1. Al diffusion along the coincidence interface of Cu(111) with β-Si3N4(0001), near-coincidence 9:1 cell, rotated through 0°, Si3N4 layer under -0.3% and -0.3% in-plane strain: PBEsol (remark: the same calculation in r2SCAN missed its lab check; an idealized interface) migration energy of the substitutional aluminum–copper vacancy complex along [-101] 1.09 eV, migration energy of the substitutional aluminum–copper vacancy complex along [1-21] 1.09 eV, diffusion barrier of the Al interstitial or interstitialcy along [-101] 2.18 eV, diffusion barrier of the Al interstitial or interstitialcy along [1-21] 2.18 eV
2. Al diffusion along the Σ17 (410)[001] symmetric tilt grain boundary in fcc Cu: RPBE (remark: the same calculation in r2SCAN missed its lab check) migration energy of the substitutional aluminum–copper vacancy complex along [001] 0.56 eV, diffusion barrier of the Al interstitial or interstitialcy along [001] 0.28 eV
3. Al diffusion along the coincidence interface of Cu(111) with N-terminated WC-type TaN(0001), near-coincidence 4:3 cell, rotated through 30°, TaN layer under -0.6% and -0.6% in-plane strain: PBEsol (remark: the same calculation in r2SCAN missed its lab check; an idealized interface) migration energy of the substitutional aluminum–copper vacancy complex along [-101] 0.81 eV, migration energy of the substitutional aluminum–copper vacancy complex along [1-21] 0.81 eV